{"compound": "Au3In2", "space_group": "R-3m", "method": "PET-MAD-S 1.6 (machine-learned potential)", "remark": "doubtful: it relaxed to a cell whose proportions differ from the given one's by over 8%", "frequency of the lowest Γ-point optical mode (negative values denote imaginary frequencies) [cm⁻¹]": 62.23}
{"compound": "CaPdS2O", "space_group": "Cmcm", "method": "MACE-MPA-0 (machine-learned potential)", "frequency of the lowest Γ-point optical mode (negative values denote imaginary frequencies) [cm⁻¹]": -80.25}
{"compound": "FeZn2InN", "space_group": "P4/mmm", "method": "DFT (PBEsol)", "remark": "not the ground state", "frequency of the lowest Γ-point optical mode (negative values denote imaginary frequencies) [cm⁻¹]": -147.2}
{"compound": "Fe2Co5Ni", "space_group": "I4/mmm", "method": "DFT-LDA", "frequency of the lowest Γ-point optical mode (negative values denote imaginary frequencies) [cm⁻¹]": 132.3}
{"compound": "KNaLiAg3P2", "space_group": "R3m", "method": "DFT (PBEsol)", "frequency of the lowest Γ-point optical mode (negative values denote imaginary frequencies) [cm⁻¹]": 48.22, "photon energy at which the absorption coefficient reaches 10 μm⁻¹ [eV]": 1.183, "refractive index at 589 nm": 3.510, "refractive index at 193 nm": 1.024, "imaginary refractive index (193 nm)": 1.379}
{"compound": "Cd4MgS3Te2", "space_group": "No. 8", "method": "MACE-MPA-0 (machine-learned potential)", "frequency of the lowest Γ-point optical mode (negative values denote imaginary frequencies) [cm⁻¹]": 38.55}
{"compound": "Zr3MnAl3Si2", "space_group": "No. 189", "method": "DFT (PBEsol)", "frequency of the lowest Γ-point optical mode (negative values denote imaginary frequencies) [cm⁻¹]": 134.2}
{"compound": "CrRu5Si4", "space_group": "No. 123", "method": "PET-OMat-S (machine-learned potential)", "remark": "not the ground state", "frequency of the lowest Γ-point optical mode (negative values denote imaginary frequencies) [cm⁻¹]": 61.82}
{"compound": "Cu2ScAlSe4", "space_group": "Aem2", "method": "PET-OMAD-S (machine-learned potential)", "frequency of the lowest Γ-point optical mode (negative values denote imaginary frequencies) [cm⁻¹]": 32.39}
{"compound": "MnFePd2", "space_group": "No. 139", "method": "HSE06 hybrid DFT", "remark": "not the ground state", "frequency of the lowest Γ-point optical mode (negative values denote imaginary frequencies) [cm⁻¹]": 137.2}
{"compound": "Pt3Ir2Co5", "space_group": "No. 156", "method": "PET-OMat-S (machine-learned potential)", "frequency of the lowest Γ-point optical mode (negative values denote imaginary frequencies) [cm⁻¹]": 23.41}
{"compound": "GaBN2", "space_group": "P-6m2", "method": "BEEF-vdW", "remark": "doubtful: it relaxed to a cell whose proportions differ from the given one's by over 8%", "frequency of the lowest Γ-point optical mode (negative values denote imaginary frequencies) [cm⁻¹]": -150.2}
{"compound": "HgZn2Te3", "space_group": "No. 44", "method": "DFT (PBEsol)", "frequency of the lowest Γ-point optical mode (negative values denote imaginary frequencies) [cm⁻¹]": 30.83}
{"compound": "Pt2Pd2Ni5", "space_group": "No. 12", "method": "EAM (force field)", "frequency of the lowest Γ-point optical mode (negative values denote imaginary frequencies) [cm⁻¹]": 84.30}
{"compound": "CrW3C2N2", "space_group": "No. 156", "method": "HSE06 hybrid DFT", "frequency of the lowest Γ-point optical mode (negative values denote imaginary frequencies) [cm⁻¹]": 103.3}
{"compound": "TaCrIrNi", "space_group": "Pmmm", "method": "DFT (PBEsol)", "frequency of the lowest Γ-point optical mode (negative values denote imaginary frequencies) [cm⁻¹]": 132.1}
{"compound": "SrSnSe2", "space_group": "No. 26", "method": "DFT (PBEsol)", "frequency of the lowest Γ-point optical mode (negative values denote imaginary frequencies) [cm⁻¹]": 25.23}
{"compound": "PdCdIn4", "space_group": "No. 123", "method": "r2SCAN meta-GGA", "frequency of the lowest Γ-point optical mode (negative values denote imaginary frequencies) [cm⁻¹]": 59.88}
{"compound": "C4H8I4Sn", "space_group": "No. 114", "system": "under 3 GPa", "method": "CHGNet 0.3.0+D3(BJ) (machine-learned potential)", "frequency of the lowest Γ-point optical mode (negative values denote imaginary frequencies) [cm⁻¹]": -31.08}
{"compound": "AuNCO", "space_group": "Cmcm", "method": "DFT-LDA", "frequency of the lowest Γ-point optical mode (negative values denote imaginary frequencies) [cm⁻¹]": 31.18}
{"compound": "MnNiAl2", "space_group": "No. 123", "method": "HSE06 hybrid DFT", "remark": "doubtful", "frequency of the lowest Γ-point optical mode (negative values denote imaginary frequencies) [cm⁻¹]": 148.6}
{"compound": "In6NPAs4", "space_group": "No. 6", "method": "MACE-MPA-0 (machine-learned potential)", "frequency of the lowest Γ-point optical mode (negative values denote imaginary frequencies) [cm⁻¹]": 39.54}
{"compound": "CdGaPSe", "space_group": "No. 160", "method": "vdW-DF2", "frequency of the lowest Γ-point optical mode (negative values denote imaginary frequencies) [cm⁻¹]": 45.60}
{"compound": "Ti5CoSi2", "space_group": "No. 115", "method": "PET-OMat-S (machine-learned potential)", "frequency of the lowest Γ-point optical mode (negative values denote imaginary frequencies) [cm⁻¹]": 111.8}
{"compound": "MgLa3S", "space_group": "No. 47", "method": "HISS", "frequency of the lowest Γ-point optical mode (negative values denote imaginary frequencies) [cm⁻¹]": 43.63}
{"compound": "Co7Ni", "space_group": "No. 225", "method": "EAM (force field)", "frequency of the lowest Γ-point optical mode (negative values denote imaginary frequencies) [cm⁻¹]": 127.6}
{"compound": "Rh2CoAgAl4", "space_group": "No. 166", "method": "DFT (PBEsol)", "frequency of the lowest Γ-point optical mode (negative values denote imaginary frequencies) [cm⁻¹]": 100.7}
{"compound": "strontium dicarbide (SrC2)", "space_group": "No. 2", "system": "with the lattice vectors of CaC2", "method": "WC", "frequency of the lowest Γ-point optical mode (negative values denote imaginary frequencies) [cm⁻¹]": 244.2}
{"compound": "Ca2RuSbO6", "space_group": "No. 12", "method": "MACE-MPA-0 (machine-learned potential)", "frequency of the lowest Γ-point optical mode (negative values denote imaginary frequencies) [cm⁻¹]": 81.28}
{"compound": "BiTlSeTe", "space_group": "No. 187", "method": "PET-OMat-S (machine-learned potential)", "frequency of the lowest Γ-point optical mode (negative values denote imaginary frequencies) [cm⁻¹]": 22.39}
{"compound": "MgAgPt3Si", "space_group": "R3m", "method": "PET-OMAD-S (machine-learned potential)", "frequency of the lowest Γ-point optical mode (negative values denote imaginary frequencies) [cm⁻¹]": 30.34}
{"compound": "Ca3Ag2In", "space_group": "No. 123", "method": "HSE06 hybrid DFT", "frequency of the lowest Γ-point optical mode (negative values denote imaginary frequencies) [cm⁻¹]": 59.38}